DFT-PBEsol gives CaSb₂HfO₆ in R3 (remark: without LO-TO splitting) a maximum zone-center phonon frequency (no LO-TO splitting) of 694 cm⁻¹.
DFT-PBEsol gives PdBa₂H₄ in I4/mmm a conduction-band effective mass of 0.57 m₀.
mTASK predicts that GaZnAsS in R3m (+1.5% biaxial strain in the (0001) plane) has a theoretical energy gap of 2.3 eV.
r²SCAN+rVV10 predicts that CoAgSeS in Cm (remark: doubtful: the gap is so narrow that the bands may be inverted) has a directionally averaged hole effective mass (harmonic mean) of 0.933 m₀.
DFT-r2SCAN gives InAu₃AgLa in R3m a mass density of 12.44 g/cc, an average distance from each atom to its closest neighbor of 2.949 Å, a unit-cell parameter a of 5.673 Å, a unit-cell parameter c of 13.69 Å, an average distance d_avg from Ag to the 6 nearest atoms of 2.809 Å and an average distance d_avg from Au to the 6 nearest atoms of 2.827 Å.
DFT-r2SCAN gives ScYO₄ in Cm a mean atomic volume of 12 Å³/atom.
DFT-PBEsol predicts that Al₃PAs₂ in I4̄m2 (+1.6% biaxial strain in the (110) plane) has a mean atomic volume of 22 Å³/atom.
DFT-PBEsol gives Ga₂NAs in R3m (at 3 GPa) (remark: doubtful: two programs disagree under PBEsol) a ρ0 × λ (∥ c) of 96.50 10⁻¹⁶ Ω m².
PBEsol+D3 gives delafossite AlAgO₂ in R3̄m (+1.5% shear strain between [0001] and [11-20]) an elastic strain energy of 0.015 meV per atom and a shear stress σs of 0.053 GPa.
SCAN+rVV10 gives LaMn2Al2C in P4/mmm a magnetic moment of 0.9 μB per atom.
DFT-HSE06 gives CaH₄O₂BrCl in Cm (remark: doubtful) a directionally averaged hole effective mass (harmonic mean) of 1.829 m₀.
HISS predicts that Bi₂GeS in I4̄2d (on the lattice of Tl2GeS) has a density of states N(E) averaged over approximately EF ± 0.2 eV of 0.404 states/eV per atom.